Simulation summary

[B2GP-PLYP-D3(BJ)//ωB97X-D3(BJ)] gaseous Ru(CO)2(tBu-dad), name: dicarbonyl(1,4-di-tert-butyl-1,4-diazabutadiene)ruthenium (remark: the singlet is spin-contaminated, so the true gap is probably about twice this; a ground state's spin is unsure): electronic energy of the singlet state with respect to the triplet state = 0.04 eV